DFT results

monoclinic Ta2MnSe4 (C2/m), ↑↑↓; GGA-PBEsol; total magnetic moment per atom 0.22 μ_B/atom
monoclinic TaNbSe5 (C2/m); r2SCAN meta-GGA; calculated energy gap 0.00 eV